DFT results

Compound & Space group & Case & Method & Remark & Result \\
\hline
dangling bond on a Si atom back-bonded to three Si atoms, with H added, near the interface between HfSiO$_4$ and Si(001) & - & distance from interface 1 0.7 Å, within Si, upper (001) face adjoining HfSiO$_4$ & r2SCAN meta-GGA & one site in one model; a lower structure may be missing; the same calculation in HSE06 missed its lab check & binding energy E$_b$ referenced to an isolated H atom, positive for a bound state, with the defect charge unchanged at 0 3.43 eV; binding energy referenced to a single H atom in vacuum (p-type limit with E$_F$ at the Si VBM, positive for exothermic binding) 3.43 eV; H binding energy with respect to the isolated atom, Fermi energy at the centre of the Si band gap (positive if binding is favourable) 3.43 eV; binding energy E$_b$ with respect to a free H atom (E$_F$ at the Si CBM, E$_b$ > 0 if bound) 3.34 eV \\
the transition state of the gas-phase oxidative addition Ir(hfac)(CO)2 + N2H4 → Ir(hfac)(NH2)2(CO)2 & - & singlet path; hfac: hexafluoroacetylacetonate & ωB97X-D3(BJ) & spin-contaminated & unsigned imaginary frequency ν$_i$ 707 cm⁻¹; Hirshfeld charge of the first reactant fragment -0.13 e; unsigned net spin population on reactant 1's atoms 0.38 \\
amorphous Ga$_2$O$_3$ (a-Ga$_2$O$_3$) & - & O atom (bonded to 3 Ga; 3.92 Å from the defect) at an O vacancy holding two H (charge +2; as one H on metal and a hydroxyl; the missing O was bonded to 3 Ga; nearest metals Ga at 1.8 Å, Ga at 1.9 Å, Ga at 2.3 Å, Ga at 3.0 Å and Ga at 3.7 Å) & r2SCAN meta-GGA & such values missed their lab check; a learned potential made the glass & electric quadrupole coupling constant C_Q of the O-17 nucleus 7.10 MHz; quadrupolar asymmetry 0.58 \\
GaAs & - & boron substitutional on gallium neighboring an arsenic antisite on the gallium site, most favourable atomic arrangement for each defect charge & DD-r2SCAN & - & ε(0/1+) − E$_v$ 0.74 eV; dε(+1/0)/dP, referenced to the VBM 9 meV/GPa; pressure derivative of the (+1/0) level depth below the conduction-band minimum 105 meV/GPa \\
α-Al2O3 & R-3c & Ga on Al's site next to Ga on Al's site, charge +1, spin 1/2, about C1 symmetry, nucleus: Ga with 6 O at 1.87 to 2.15 Å, part of the defect, 2.15 Å from the atom with the most spin & DD-PBE0 on HSE06 geometries & the isotropic part lacks core polarization & A$_{iso}$(⁶⁹Ga) -17.2 MHz; ⁶⁹Ga anisotropic hyperfine parameter b (A∥ = a + 2b) 0.32 MHz \\
α-quartz SiO$_2$ & #154 & sulfur substitutional on oxygen neighboring a fluorine substitutional on oxygen, spin state with total moment 1 μB for defect charge 0 and 0 μB for defect charge -1, metastable form of the defect at charge -1 & DD-r2SCAN & one charge is never the lowest (negative U) & ΔQ (0/-1) 7.76 amu^½ Å; ΔR$_{max}$ between charge states 0 and -1 0.60 Å \\
amorphous ternary oxide containing indium and gallium in a mole ratio of 1 to 2 & - & O atom (bonded to 1 In and 2 Ga; 2.86 Å from the defect) at interstitial H (charge -1; as H on metal; nearest metals Ga at 1.6 Å, Ga at 2.2 Å, Ga at 2.6 Å, In at 2.8 Å and Ga at 3.1 Å) & r2SCAN meta-GGA & not checked against measurements; a learned potential made the glass; usually not the lowest form at this charge; without the cell's charged background, about 0.2 eV higher per unit of positive charge; with the core hole its sign may differ & O 1s binding energy shift in the initial-state approximation, relative to the O mean in the pristine film -0.09 eV; initial-state contribution to the O 1s binding energy shift, referenced to the same atom with no defect present -0.11 eV \\
pristine W(110) & - & N atom (in C4H12N2Ti; bonded to 2 C and Ti, and to W of the surface) of the adsorbed product of the step Ti(NMe2)3* → Ti(NMe2)2* + NMe2* (earlier: Ti(NMe2)4 dissociates at its bond to NMe2), adsorbed at a surface density of 0.88 × 10¹⁴ per cm² & PBEsol ΔSCF on r2SCAN+rVV10 geometries & its lab check passed, but had no case like this; the product may have lower forms & binding energy of the N 1s photoemission line (zero at the Fermi level, calibrated using one measured line) 398.65 eV \\
P-doped silica glass (PSG, atomic P/Si = 1/8, Si$_{32}$P$_4$O$_{74}$ supercell) & - & reaction Si-O + H2S → Si-SH + H-O of one molecule with one Si-O bond, reactant geometry with the molecule by one typical bond, r(Si–O) = 1.62 Å, θ(Si–O–Si) = 141°, CN(attacked Si) = 4 O, CN(leaving O) = 2 Si & r2SCAN+rVV10 & the glass is a bond-switching model & Si–O distance (attacked atom to leaving atom) 1.62 Å; interatomic distance from the attacked Si center to the S of the reacting molecule 3.54 Å; distance d(S–H) between the molecule's S and the H being transferred 1.33 Å; distance of the transferred hydrogen atom from the leaving oxygen atom 2.35 Å \\
NH3 adsorbed on Rh(111) precovered with 1.9 (MeCp) per nm² & - & 1.57 nm² cell & r2SCAN+rVV10//rev-vdW-DF2 & the same calculation in rev-vdW-DF2 missed its lab check on clean surfaces; the slab's lower magnetic state isn't used & E$_{ads}$ (negative if bound) -0.97 eV \\
oxidation of the Si-Si bond in the SiF$_3$-Si(SiH$_3$)(GeH$_3$)$_2$ cluster (a model for SiGe) by the HO$_2$⁻ anion in aqueous medium & - & 1 M etchant, +3 explicit H2O, multi-step oxidation & B3LYP-D4/C-PCM & this method missed its lab check & ΔG at 25 °C from the lower to the upper of the two points defining the ωB97M-V barrier 23.2 kJ mol⁻¹ \\
amorphous 4:1:1 indium-gallium-zinc oxide & - & In atom (bonded to 6 O; 3.00 Å from the defect) at an O vacancy holding two H (charge 0; as two H on metals; the missing O was bonded to 3 In; nearest metals In at 2.1 Å, In at 2.2 Å, In at 2.2 Å, In at 3.0 Å and In at 3.4 Å) & LAK on r2SCAN geometries & such values missed their lab check, which had only other elements; a learned potential made the glass; the sign means little, as η is near 1 & quadrupole coupling constant C_Q of ¹¹⁵In 202 MHz \\
NiAl & #221 & indium diffusion via vacancies, In substituting for Ni together with an Ni vacancy as the initial state, whose lowest-energy solute-vacancy complex places In on an Al site & RPBE on r2SCAN geometries & not checked against measurements; the host rearranges differently round the pair and the lone vacancy & solute–vacancy binding energy (positive = attractive) 0.37 eV \\
interstitial Pt in a-SiCN:H with 39 at.% H & - & +2 charge state, Fermi level at the middle of the gap, averaged over supercells using the most stable site in each & HSE06 on r2SCAN geometries & not checked against measurements; the glass is a bond-switching model; the glass settled further in some cells & solution energy relative to an isolated Pt atom -1.59 eV \\
cyclo[CH2CH2CH2CHCH2CH2CHCH] adsorbed on Al/Cu-terminated η2-CuAl(001) (axes b < c < a) & - & - & rev-vdW-DF2 & - & shortest C–Al bond length between adsorbate and surface 2.04 Å; longest C-C bond length in the adsorbate 1.55 Å \\
bare, unpassivated ($\bar{1}$11) surface of the monoclinic polymorph of HfO$_2$ & - & C atom (in C2H6ClSi; bonded to 3 H and Si; one of 2 alike) of reacted SiMe2Cl2 (split into C2H6ClSi (on Hf and O) and Cl (on Hf)), adsorbed at a surface density of 0.76 × 10¹⁴ per cm² & r2SCAN ΔSCF on r2SCAN+rVV10 geometries & not checked against measurements; other products may be lower & core-level C 1s binding-energy shift (relative to C bonded to 3 H and Si in gaseous SiMe2Cl2) -0.75 eV; initial-state part of the C 1s shift (relative to C bonded to 3 H and Si in gaseous SiMe2Cl2) 0.22 eV; final-state (screening) part of the C 1s shift (relative to C bonded to 3 H and Si in gaseous SiMe2Cl2) -0.97 eV \\
gaseous CoCp(py) & - & name: (cyclopentadienyl)(pyridine)cobalt & ωB97M-V//ωB97X-D3(BJ) & - & positive-ion energy change on relaxing from the neutral's geometry -0.02 eV \\
restructured bare (0001) surface of β-Si$_3$N$_4$ following adsorption of 2.7 molecules of HF per square nanometer & - & reaction HF(g) → HF(surface, split or whole), 1.50 nm² surface cell & (RPA+rSE)@PBEsol//r2SCAN+rVV10 & not checked against measurements; a rebuilt layer, which a real surface needn't reach; its edge-sharing tetrahedra may be unusually reactive & mean reaction energy between zero coverage and this coverage -3.97 eV \\
TaB$_2$ & #191 & rhenium substitutional on tantalum & RPBE on r2SCAN geometries & not checked against measurements & dissolution energy of Re with elemental bulk Re and Ta as reference states 2.51 eV \\
amorphous In-Ga-Zn oxide (In:Ga:Zn = 2:3:1) & - & O atom (bonded to 2 In, 1 Ga and 1 Zn; 3.08 Å from the defect) at an O vacancy (charge 0; the missing O was bonded to 1 In and 2 Ga; nearest metals In at 1.6 Å, Ga at 1.8 Å, Ga at 2.1 Å, In at 2.9 Å and In at 3.6 Å) & r2SCAN meta-GGA & not checked against measurements; a learned potential made the glass; with the core hole its sign may differ & O 1s binding energy shift in the initial-state approximation, relative to the O mean in the pristine film -0.01 eV; initial-state contribution to the O 1s binding energy shift, referenced to the same atom with no defect present -0.05 eV \\
amorphous 2:1:2 indium-gallium-zinc oxide & - & O atom (bonded to 1 In, 1 Ga and 2 Zn; 2.87 Å from the defect) at an O vacancy (charge 0; the missing O was bonded to 2 In and 2 Ga; nearest metals In at 1.9 Å, Ga at 2.1 Å, Ga at 2.2 Å, In at 2.4 Å and Zn at 2.9 Å) & HSE06 on r2SCAN geometries & such values missed their lab check; a learned potential made the glass; it may ionize in a larger cell; the sign means little, as η is near 1 & electric quadrupole coupling constant C_Q of the O-17 nucleus -3.63 MHz \\
Rh_4/α-MoO$_3$(010) (clean surface) & - & most favorable adsorption geometry found, cluster unreacted with the surface & rev-vdW-DF2 & the same calculation in r2SCAN+rVV10 missed its lab check; includes a change of depth between the clusters & fragmentation energy into adsorbed clusters of 2 and 2 atoms 0.60 eV \\
bixbyite In$_2$O$_3$ & #206 & zinc substitutional on indium neighboring a zinc substitutional on indium, charge -1, spin 1/2, on the In site with 6 O at a mean 2.18 Å and the In site with 6 O at a mean 2.19 Å, about C1 symmetry, nucleus: In with 6 O at 2.14 to 2.21 Å, 3.97 Å from the atom with the most spin & HSE06 hybrid DFT & this charge is never the stable one; the isotropic part lacks core polarization & ¹¹⁵In isotropic hyperfine constant -43.9 MHz; axial hyperfine parameter b for indium-115 (with A∥ = a + 2b) 1.06 MHz \\
amorphous 5:1:6 indium-gallium-zinc oxide & - & O atom (neighbours Zn at 2.01 Å (which has 4 O), In at 2.09 Å (4 O), In at 2.24 Å (5 O), In at 2.30 Å (6 O); 2.6 Å from the defect) at an O vacancy holding one H (charge +1; as H on metal; the missing O was bonded to 3 In and 1 Zn; nearest metals Zn at 2.0 Å, In at 2.3 Å, In at 2.4 Å, In at 2.8 Å and In at 2.8 Å) & HSE06 ΔSCF on r2SCAN geometries & not checked against measurements; a learned potential made the glass; without the cell's charged background, about 0.2 eV higher per unit of positive charge & E$_B$(O 1s) − ⟨E$_B$(O 1s, defect-free film)⟩ 0.58 eV \\